Simulation summary

| compound | space group | functional | remark | ΔE_mix vs. C2/m CoPt₃Cu₄ and C2/m FePt₃Cu₄ [meV per atom] |
|---|---|---|---|---|
| FeCoPt₆Cu₈ | P1̄ | HSE06 | doubtful: it includes the strain energy of another functional's geometry | -5.017 |